## Cu2AsCl in P3m1, No. 156
BLYP results
N(E) within ~0.2 eV of EF: 0.425 states/eV per atom
mean Fermi velocity ⟨vF⟩: 4.384 10⁵ m/s

## Y3GeTe2 (100) in Immm, No. 71, 8.4 Å thick film
DFT (PBEsol) results
N(E) within ~0.2 eV of EF: 0.504 states/eV per atom

## BaIr2In5 (100) in Immm, No. 71, 6.5 Å thick film
DFT (r2SCAN) results
N(E) within ~0.2 eV of EF: 0.499 states/eV per atom

## Y4AgIn (110) in P4/mmm, No. 123, 7.5 Å thick film
DFT (PBEsol) results
N(E) within ~0.2 eV of EF: 1.112 states/eV per atom

## Sc2Ti2Sn2N (001) in I4/mmm, No. 139, 7.4 Å thick film
DFT-LDA results
N(E) within ~0.2 eV of EF: 0.799 states/eV per atom

## ScIrCoGa in F-43m, (110) surface, 8.6 Å film
DFT (r2SCAN) results
remark: doubtful: the cells may be in different spin or electronic states, so their differences needn't come from the stated change
N(E) within ~0.2 eV of EF: 0.651 states/eV per atom

## V2Ni3 (001) in Cmcm, No. 63, 4.1 Å thick film
PBEsol+SOC results
N(E) within ~0.2 eV of EF: 1.441 states/eV per atom
maximum local spin moment: 0.351 μ_B
maximum on-site orbital magnetic moment (absolute value): 0.003 μ_B

## Rh5Co (10-10) in P-3m1, No. 164, 4.6 Å thick film
r2SCAN+rVV10 results
N(E) within ~0.2 eV of EF: 1.216 states/eV per atom
spin polarization P close to the Fermi level: -13.20 %
maximum local spin moment: 2.242 μ_B

## TiBi4 in C2/c, (001) surface, 9.0 Å film
HISS results
N(E) within ~0.2 eV of EF: 0.464 states/eV per atom

## BaCuSi in P-6m2, (11-20) surface, 6.2 Å film
DFT (r2SCAN) results
N(E) within ~0.2 eV of EF: 0.653 states/eV per atom

## IrRh2Pt (11-20) in R-3m, No. 166, 8.1 Å thick film
DFT (r2SCAN) results
N(E) within ~0.2 eV of EF: 1.488 states/eV per atom

## FeNiCu2 in P4mm, No. 99
DFT-LDA results
N(E) within ~0.2 eV of EF: 0.751 states/eV per atom
mean Fermi velocity ⟨vF⟩: 3.629 10⁵ m/s
spin polarization P close to the Fermi level: -38.92 %
maximum local spin moment: 2.411 μ_B

## Mg4Ag3Ge in R-3m
hybrid DFT (HSE06) results
N(E) within ~0.2 eV of EF: 0.256 states/eV per atom

## AuZn5 (001) in P2_1/m, No. 11, 11.3 Å thick film
DFT (PBEsol) results
remark: doubtful
N(E) within ~0.2 eV of EF: 0.266 states/eV per atom

## CrWCN (11-20) in P3m1, No. 156, 4.2 Å thick film
hybrid DFT (HSE06) results
N(E) within ~0.2 eV of EF: 0.247 states/eV per atom
spin polarization P close to the Fermi level: 22.28 %
maximum local spin moment: 1.911 μ_B

## Ti7Rh in Immm, (100) surface, 7.7 Å film
vdW-DF3-opt2 results
N(E) within ~0.2 eV of EF: 1.522 states/eV per atom

## HfTi2AlN (110) in Cmcm, No. 63, 8.9 Å thick film
hybrid DFT (HSE06) results
N(E) within ~0.2 eV of EF: 0.540 states/eV per atom

## Zr2FeIn in P4/mmm, (110) surface, 8.9 Å film
DFT-LDA results
N(E) within ~0.2 eV of EF: 0.734 states/eV per atom
maximum local spin moment: 0.001 μ_B

## TaIr2, (010) film, about 12 Å thick, with Rh for the outermost Ir
DFT (r2SCAN) results
N(E) within ~0.2 eV of EF: 0.508 states/eV per atom

## Sc4Rh2CuZn (10-10) in R-3m, No. 166, 6.6 Å thick film
hybrid DFT (HSE06) results
N(E) within ~0.2 eV of EF: 0.540 states/eV per atom

## Sc4S in R-3m, No. 166
DFT (PBEsol) results
N(E) within ~0.2 eV of EF: 1.321 states/eV per atom
VRH shear modulus G: 30.53 GPa
E_VRH: 79.12 GPa
elastic stiffness c11: 120.0 GPa
elastic stiffness c12: 42.27 GPa
elastic stiffness c13: 31.40 GPa

## V5Ge (100) in Cmmm, No. 65, 6.2 Å thick film
hybrid DFT (HSE06) results
N(E) within ~0.2 eV of EF: 0.647 states/eV per atom

## Nb3Au2 (110) in I4/mmm, No. 139, 9.5 Å thick film
HISS results
N(E) within ~0.2 eV of EF: 0.517 states/eV per atom

## BaMg2AgZn in I4mm, (100) surface, 4.6 Å film
DFT (PBEsol) results
remark: doubtful
N(E) within ~0.2 eV of EF: 0.627 states/eV per atom